{"formula": "Ge1 Lu2 Mg1 O6", "sg": "R3, rhombohedral", "case": "+2.4% biaxial strain in the (0001) plane, other dimensions held", "xc": "HSE06 hybrid DFT", "calculated band gap [eV]": 5.5}
{"formula": "Cs2SnBr2Cl2I2", "sg": "Fmmm", "xc": "rVV10", "calculated band gap [eV]": 0.8}
{"formula": "Al1 As3 Ga1 In2 P1", "sg": "Cm, monoclinic", "xc": "DFT-LDA", "remark": "doubtful: the result may owe much to the strain of another method's geometry", "calculated band gap [eV]": 0.3}
{"formula": "Ag1 K1 Se1", "sg": "P4/nmm, tetragonal", "case": "+3.6% shear strain between [001] and [110]", "xc": "DD-r2SCANH", "calculated band gap [eV]": 1.9}